Simulation summary

## interstitial H at the coincidence interface of Al-terminated θ-CuAl2(001) with TiN(001), one solute atom per 0.72 nm², matched at 1:4 surface cells, rotated by 0°, TiN strained by 0.3% and 0.3%
GGA-PBEsol results
remark: the same calculation in r2SCAN missed its lab check; an idealized interface, with no sites tried inside the TiN
Δ(2γ_int) per solute atom in the Rice-Wang model, solute on the CuAl₂ fracture surface (negative = embrittling): 0.18 eV

## ZnMe2 adsorbed on bare W(110), molecularly adsorbed at 0.88 per nm²
r2SCAN+rVV10 results
remark: at best metastable, as a reacted form is lower in r2SCAN+rVV10
deformation energy of the surface: 0.18 eV
deformation energy of the adsorbate: 0.61 eV
interaction energy of the deformed adsorbate and surface: -2.53 eV
nonlocal correlation contribution to the adsorption energy (dispersion): -0.46 eV

## AlCl₂I on the Al/Ir-terminated (110) surface of IrAl
optB88-vdW//rev-vdW-DF2 results
remark: the same calculation in rev-vdW-DF2 missed its lab check
E_ads (negative if bound): -2.64 eV
formation energy (reference phases: Al(s), HCl(g), HI(g), H₂(g)): -5.81 eV

## β-Si₃N₄(0001) surface with 6.0 NH₂ and 6.0 NH groups per nm², F atom (in F5H5HfN3W; bonded to W; accepting an H bond from N; one of 3 alike) of the adsorbed product of the step Hf-N-H* + WF6 → Hf-N-WF5* + HF (earlier: HfCl4 binds at N-H and loses Cl as HCl, then NH3 replaces the grafted group's Cl with NH2, releasing HCl (three times)), adsorbate coverage of 0.67 per nm²
HSE06 ΔSCF on r2SCAN+rVV10 geometries results
remark: its lab check passed, but had no case like this; the product may have lower forms
F 1s XPS peak position on a binding-energy scale zeroed at the adsorbate-free surface's vacuum level and calibrated with one measured line: 688.99 eV